Computed values

| Formula | Space group | System | Method | Remark | Result |
|---|---|---|---|---|---|
| Ga₁₃C₂ | - | slab model of the (0001) surface, thickness ≈ 12 Å, Al substituted for the outermost Ga | PBEsol | - | mean NN distance 2.151 Å; thickness between the outermost atoms 10.51 Å; separation between a replacement atom and the closest atom in the rest of the thin film 1.952 Å |
| ScCdInO4 | R3m | (11-20) surface, 8.5 Å film | PBE0 | - | calculated electronic band gap 3.86 eV |
| SnIn₄GeSi₂O₁₄ | Cm | - | PBEsol | - | avg. distance from Ge to its 4 NNs 1.774 Å; avg. distance from Sn to its 4 NNs 1.952 Å |
| ordered CaSe₀.₅Te₀.₅ | R3̄m | - | PBEsol+D3(BJ) | doubtful: it includes the strain energy of another functional's geometry | ΔE_f -1.85 eV per atom |
| β-GaN | - | point defect Si(Ga), 1 of 27 replaced | PBE | - | a 4.548 Å; average distance from the dopant site to its 4 nearest neighbors 1.804 Å; per-atom volume change ΔV/V_0 -0.062 % |
| B2 CuSc | - | (110) face, d_slab = 13.8 Å | revPBE | - | DOS within ~0.2 eV of E_F 0.889 states/eV per atom |
| TiZrS₃Se | P3m1 | point defect Sb(Zr), 1 of 4 replaced | PET-OMat-S+D3(BJ) (machine-learned potential) | - | ΔE_sub 4.57 eV |
| CaMgCl4 | C2/m | - | PET-MAD-S 1.6+D3(BJ) (machine-learned potential) | - | V/N 24.7 Å³ per atom |